First-principles data

free-standing (101) slab of tetragonal (P42/nmc) HfO2 with 5 cation layers, indices for (a, b, c) = (3.6, 3.6, 5.2) Å, substitutional NH on O sites, 4 per 45 Å² on each side / PBEsol on r2SCAN+rVV10 geometries (remark: not checked against measurements) / energy of the crystal that it was cut from relative to the bulk monoclinic (P21/c) phase: 134.8 meV per cation
an O vacancy holding two H in amorphous In-Ga oxide (In:Ga = 1:5), mean over sites / HSE06 + transition-state theory with r2SCAN prefactors (remark: a learned potential made the glass; not checked against measurements) / log10 of the lowest-barrier hop's rate per second (charge 0, H moves among the metals, at 100 °C): -0.1 / log10 of the lowest-barrier hop's rate per second (charge 0, H moves among the metals, at 250 °C): 3.6 / log10 of the lowest-barrier hop's rate per second (charge 0, H moves among the metals, at 400 °C): 5.7
amorphous SiOCN with 11% H (modelled as Si40O40N18C10H14), reaction Si-N + H2O → Si-OH + H-N of one molecule with one Si-N bond, at one 1.76 Å bond picked as typical, with the attacked Si bonded to 2 O and 2 N, and the leaving N to 3 Si at angles of 119° and 124° to the bond / r2SCAN+rVV10 (remark: the glass is a bond-switching model; includes a lasting rearrangement of the glass) / zero-point correction to the energy of the molecule beside the bond before it reacts (relative to the free gas and the empty glass): 0.06 eV / zero-point correction to the transition-state energy (relative to the free gas and the empty glass): 0.00 eV / zero-point correction to the reaction energy (from the free gas and the empty glass): 0.14 eV
amorphous mixed oxide of indium, gallium and zinc in the atomic proportions 2:2:1, O atom (bonded to 2 In, 1 Ga and 1 Zn at 1.85 to 2.28 Å), sample 3, generated by quenching, no defect introduced / HSE06 on r2SCAN geometries (remark: such values missed their lab check; a learned potential made the glass) / quadrupole coupling C_Q of ¹⁷O: 3.01 MHz
gas-phase SiH2Cl2 activation by Ru(C6H6) through oxidative addition to yield Ru(SiH2Cl)(C6H6)Cl / ωB97X-D3(BJ) (ωB97X-V for some structures) / reaction entropy at 298 K and 1 bar: -161.0 J/(mol K) / zero-point contribution to the reaction enthalpy: 7.1 kJ/mol
amorphous TiO2 with 4.1 OH/nm², reaction Ru(tmm)(CO)3 → Ru(tmm)(CO)2* + CO (Ru(tmm)(CO)3 = tricarbonyl(trimethylenemethane)ruthenium) at a full inhibitor layer of butanethiol (bound by BuSH + OH* → C4H9S* + H2O; 2.7 per nm²), in-plane cell area 1.46 nm² / optB88-vdW//r2SCAN+rVV10 (remark: not checked against measurements; one patch of a glass that a learned potential made) / transition-state energy (relative to the separated reactants): 1.09 eV / activation barrier (from the adsorbed state): 2.04 eV / shift of the transition-state energy by the inhibitor (inhibited less uninhibited surface, each at its best site): 0.37 eV / reaction energy (from the separated reactants to the adsorbed products): 0.87 eV / reaction energy (from the separated reactants to the separated products): 0.88 eV
adsorbed Al(Me-amd)(C2H5)2 on Al3Sc(111) with Al/Sc termination, Me-amd: N,N'-dimethylacetamidinate / r2SCAN+rVV10//rev-vdW-DF2 (remark: the same calculation in rev-vdW-DF2 missed its lab check on binding energies) / harmonic free energy of adsorption at 10 Pa (200 °C): 0.20 eV / harmonic free energy of adsorption at 10 Pa (300 °C): 0.55 eV / harmonic free energy of adsorption at 10 Pa (400 °C): 0.89 eV
interstitial O in amorphous Ga2O3, at a site where it rests at charge 0 as a peroxide ion, with O bonded to Ga at 1.89 Å, Ga at 2.02 Å, and O bonded to Ga at 1.88 Å, Ga at 2.05 Å / hybrid DFT (HSE06) (remark: a learned potential made the glass; not checked against measurements, and a related check on crystals missed; one site in one model) / transition level above valence band (0/-2): 1.72 eV
gas-phase dissociative ionization e⁻ + SnCl3(OMe) → SnCl3 + OCH3⁺ (rearranged) + 2 e⁻ / ωB97M-V//ωB97X-D3(BJ) (remark: not checked against measurements) / thermochemical threshold energy at 0 K: 10.18 eV
amorphous mixed oxide of indium, gallium and zinc in the atomic proportions 3:1:2, In atom (bonded to 7 O; to 6 O without the defect; 2.64 Å from the defect) at interstitial H (charge -1; as a hydroxyl; nearest metals Ga at 2.4 Å, In at 2.6 Å, Zn at 2.7 Å, In at 2.7 Å and In at 2.9 Å) / HSE06 on r2SCAN geometries (remark: such values missed their lab check, which had only other elements; a learned potential made the glass; metals trap two of the electrons, and in HSE06 such forms are almost never as stable as charge +1; includes a lasting rearrangement of the glass; the sign means little, as η is near 1) / quadrupole coupling C_Q of ¹¹⁵In: -281 MHz
Mo(NtBu)2(NMe2)2 adsorbed on bare Ru(0001), molecular adsorption, coverage 0.63 nm⁻² / rev-vdW-DF2 (remark: the same calculation in r2SCAN+rVV10 missed its lab check; partly dissociated, with a bond stretched by over 18%) / adsorption energy (negative if bound): -3.71 eV
SiF2 on Ni-terminated delta-Ni2Si(100) (axes b < a < c) / optB88-vdW//rev-vdW-DF2 (remark: the same calculation in rev-vdW-DF2 missed its lab check) / adsorption energy (negative if bound): -2.18 eV / formation energy (against HF(g), SiH4(g) and H2(g)): -3.37 eV
Σ7 (321)[-111] symmetric tilt grain boundary in bcc W, tension ⊥ GB, T = 0 K, fixed lateral cell, 60-site bicrystal, min. width 5.5 Å, GB–GB distance 13 Å, E_cut 520 eV, ε vs. clean bicrystal length, tension > 0 / DFT (PBEsol) / normal stress (at 0% strain): -0.1 GPa / normal stress (at 3% strain): 12.0 GPa / normal stress (at 6% strain): 21.9 GPa / normal stress (at 9% strain): 29.3 GPa / normal stress (at 10.5% strain): 32.1 GPa / normal stress (at 11.25% strain): 33.1 GPa
low quartz (SiO2), Fe replacing Si (FeSi) / DFT (r2SCAN) / local moment on the Fe atom (charge -1, in its PAW sphere): 4.08 μB / local moment on the Fe atom (charge -2, in its PAW sphere): 3.60 μB
MnBr2⁺ + Br + 2e⁻ channel in electron ionization of gaseous MnBr3 / B2GP-PLYP-D3(BJ)//ωB97X-D3(BJ) (remark: not checked against measurements) / thermochemical threshold energy at 0 K: 11.27 eV
bare AlN(10-10), band of the rock of CH3 bonded to Si (the highest in wavenumber of 3 such; one mode per cell) at the reacting site after the step SiMe3(NMe2) → SiMe3* + NMe2*, 0.9 nm² per periodic cell / r2SCAN+rVV10 (remark: not checked against measurements; the product may have lower forms) / infrared intensity (per cell, field normal to the surface): 68 km/mol
Si, Ir at a substitutional site (IrSi), charge 0, spin 1/2, about C3v symmetry, nucleus: Si with 4 Si at 2.35 to 2.36 Å, 5.86 Å from the atom with the most spin, mean of 3 alike / r2SCAN on HSE06 geometries / net spin on the atom (in its Voronoi cell): 0.025 electrons
In0.5Al0.5As coherently grown on (001)-oriented In0.5Ga0.5As, mean line of the regular As atoms inside the In0.5Ga0.5As in a stack / r2SCAN ΔSCF on HSE06 geometries (remark: one small model of the interface; the alloy is an ordered stand-in) / difference of the As 3d binding energy from that of gaseous AsH3 (the solid's counted from the valence band maximum of In0.5Ga0.5As, and the gas's from the vacuum level): -8.39 eV
the reactant complex of the gas-phase reaction Ru(dmbd)(CO)2 + Si(NH2)4 → RuH(NHSi(NH2)3)(dmbd)(CO)2, singlet; second reactant: a molecular model of an amino group; surface modeled: silicon nitride; dmbd: 2,3-dimethylbutadiene / PBE0-D3(BJ)//ωB97X-D3(BJ) (remark: not checked against measurements) / enthalpy at 298 K relative to the separated reactants: -111.5 kJ/mol
InN, F replacing N (FN), q = +2, defect density 1×10²⁰ cm⁻³, without phonon-carrier scattering / PBEsol (partly with r2SCAN force constants) + T-matrix and Boltzmann transport (remark: the same calculation in r2SCAN missed its lab check on dopants that give free carriers; the defect's scattering is probably a little low; the host's gap nearly or wholly closes in this functional) / lattice thermal conductivity at 300 K (perpendicular to c): 52.0 W/(m K) / lattice thermal conductivity at 300 K (along c): 52.9 W/(m K)
transition state in the aqueous cleavage of the In-O bond of In(OH)2(H2O)-OZn(OH)(H2O)2 (a cluster model of an oxide of In, Ga, Zn or Sn, such as IGZO or ITO) by acid hydrolysis with H3O⁺, 3 further explicit waters, etchant at 1 mol/L, hydrolysis; at this point: In-O breaks / ωB97M-V/SMD//B3LYP-D4 / In-O Wiberg bond order (bond to the leaving group): 0.12 / intrinsic atomic orbital charge on the central In: 1.63 e / intrinsic atomic orbital charge on the leaving O: -1.05 e
NO/Mo(321) adsorption system / rev-vdW-DF2 (remark: some starts fell apart, so it may be short-lived) / zero-point energy change on adsorption: 0.04 eV / net Bader charge on the adsorbate: -1.29 e / work function change on adsorption (one adsorbate per 1.11 nm²): 0.34 eV / highest harmonic wavenumber of the adsorbate: 861 cm-1
e + NbO(OH)2 → OH + NbO(OH)+ + 2e (dissociative ionization, gas phase) / r2SCAN-D4//ωB97X-D3(BJ) (remark: not checked against measurements) / thermochemical threshold energy at 0 K: 12.59 eV
low-density amorphous InGaZnO4 (5.24 g/cm³), Ga atom (bonded to 4 O; 1.99 Å from the defect) at an O vacancy (charge +2; the missing O was bonded to 1 In and 2 Ga; nearest metals Ga at 1.9 Å, Ga at 2.0 Å, In at 2.6 Å, In at 3.0 Å and Zn at 3.5 Å) / LAK on r2SCAN geometries (remark: such values missed their lab check; a learned potential made the glass) / quadrupole coupling C_Q of ⁷¹Ga: 20.6 MHz